Crystal & System & Theory & Remark & Result \\
\hline
H-covered Si(100)-(2×1) at 1 ML (one H per dimer atom) & reaction Si-H* + SiH2(NEt2)2 → Si-SiH2(NEt2)* + HNEt2 (ligand exchange on a hydrogen-ended surface), surface cell area 1.18 nm² & r2SCAN+rVV10 & not checked against measurements & adsorption energy before reaction (negative if bound) -0.60 eV; reaction energy (from the separated reactants to the separated products) 0.12 eV; reaction energy (from the separated reactants to the separated products, at the best site found) 0.07 eV \\
OH-terminated α-cristobalite SiO$_{2}$(101), 4.9 single SiOH/nm² & reaction O-H* + Si(nPr)Cl3 → O-SiCl3* + C3H8 (first ligand exchange), surface cell area 1.63 nm² & ωB97M-V//r2SCAN+rVV10 with a CCSD(T) cluster correction & not checked against measurements & adsorption energy before reaction (negative if bound) -0.63 eV; reaction energy (from the separated reactants to the separated products) -1.32 eV; reaction energy (from the separated reactants to the adsorbed products, before desorption) -1.66 eV; desorption energy of the gaseous product 0.34 eV \\